formula, space group, method, energy of formation [eV/atom]
rhombohedral LiMgCl₃, R3, r2SCAN+rVV10, -2.18